Simulation summary

When F14 Na5 V3 (Cccm) is calculated with r2SCAN+U, the E_hull is 10 meV atom⁻¹ and the ρ_calc is 3.23 g cm⁻³.